Computed values

Mg3Nb6O11 (P-3m1), W substituting for Mg (6-fold site), 1 in 6 by DFT (LDA) → cell spin magnetic moment 2.04 Bohr magnetons, maximum atom-resolved spin moment 1.113 Bohr magnetons
monoclinic ScMnF5 (C2/c, monoclinic), In substitutional on Mn, site fraction 1/4 by DFT-r2SCAN → cell spin magnetic moment 16 Bohr magnetons, maximum atom-resolved spin moment 4.364 Bohr magnetons
rhombohedral Al7NAs6 (R3, rhombohedral), neutral As self-interstitial, 42-atom host supercell by DFT-r2SCAN → cell spin magnetic moment 1.001 Bohr magnetons, maximum atom-resolved spin moment 0.114 Bohr magnetons
cubic NaPbIrH6 (F-43m, cubic), Bi substitutional on Pb, site fraction 1/4 by v2-sregTM (remark: doubtful) → cell spin magnetic moment 0.333 Bohr magnetons, maximum atom-resolved spin moment 0.072 Bohr magnetons
Sc2Se3 (R-3), Hf substituting for Sc (site 3 of 3), 1 in 16 by HISS (remark: doubtful) → cell spin magnetic moment 1 Bohr magnetons
cubic Rb2SeCl6 (Fm-3m, cubic), W substitutional on Se, site fraction 1/4 by DFT-PBEsol → cell spin magnetic moment 2 Bohr magnetons, maximum atom-resolved spin moment 1.268 Bohr magnetons
trigonal Eu2H3Cl (P-3m1, trigonal), Se substitutional on Cl, site fraction 1/4 by DFT-r2SCAN → cell spin magnetic moment 55 Bohr magnetons, maximum atom-resolved spin moment 6.696 Bohr magnetons
tetragonal YGaAl6N8 (P-42m, tetragonal), neutral Cu interstitial defect, 32-atom host supercell by mBEEF (remark: doubtful) → cell spin magnetic moment 0.406 Bohr magnetons, maximum atom-resolved spin moment 0.045 Bohr magnetons